First-principles data

We ran r2SCAN on Ir₂Ti (No. 12) and found that its density of states at the Fermi level with spin-orbit coupling is 0.48 per eV per atom and its cohesive energy per atom with spin-orbit coupling (SOC) is 6.62 eV atom⁻¹.
We ran r2SCAN on CaPdPt2B (P4/mmm) and found that its density of states at the Fermi level with spin-orbit coupling is 0.42 per eV per atom.
We ran r2SCAN+rVV10 on Bi₄Ag₃MgBa₂ (No. 115) and found that its density of states at the Fermi level with spin-orbit coupling is 0.13 per eV per atom.
When Fe9Ir3B4 (Pm) is calculated with r2SCAN, the density of states at the Fermi level with spin-orbit coupling is 0.50 per eV per atom and the cohesive energy per atom with spin-orbit coupling (SOC) is 5.53 eV atom⁻¹.
When Co₂SbAs (No. 59) is calculated with r2SCAN, the density of states at the Fermi level with spin-orbit coupling is 0.51 per eV per atom.
We ran r2SCAN+rVV10 on Bi₃Ga (No. 221) and found that its density of states at the Fermi level with spin-orbit coupling is 0.60 per eV per atom.
We ran r2SCAN on Al₄InAu₃Y₂ (No. 115) and found that its density of states at the Fermi level with spin-orbit coupling is 0.32 per eV per atom.
When BaRhPuS3 (Cmcm) is calculated with r2SCAN, the density of states at the Fermi level with spin-orbit coupling is 0.28 per eV per atom.
We ran r2SCAN on Y2NiIr3Ga4 (P-4m2) and found that its density of states at the Fermi level with spin-orbit coupling is 0.46 per eV per atom.
When Ni₂BiTe₃ (No. 12) is calculated with r2SCAN+rVV10, the density of states at the Fermi level with spin-orbit coupling is 0.39 per eV per atom.
We ran r2SCAN on Mg2Pd5Pt5 (C2/m) and found that its density of states at the Fermi level with spin-orbit coupling is 0.95 per eV per atom.
When Al₁₀Ru₂Hf (No. 63) is calculated with r2SCAN, the density of states at the Fermi level with spin-orbit coupling is 0.19 per eV per atom and the cohesive energy per atom with spin-orbit coupling (SOC) is 4.64 eV atom⁻¹.